First-principles data

1. rhombohedral MnPt3O8 in R-3m, no. 166, atomically thin sheet, 1 ML: DFT (LDA) (remark: not the ground state) calculated E_g 0.69 eV
2. cubic Ti2MoNi in Fm-3m, no. 225: MS-PBEl calculated E_g 0.00 eV
3. Zr3RhN, (110) film, about 9 Å thick (on the ordered crystal's own axes), with Hf for the outermost Zr: DFT-HSE06 calculated E_g 0.00 eV
4. Ir4Ni4Pd in I4/mmm: DFT-HSE06 calculated E_g 0.00 eV